trigonal Nb2CuCS2 (11-20) (P3m1), slab thickness = 10.0 Å
functional: DFT (LDA)
calculated band gap: 0.0 eV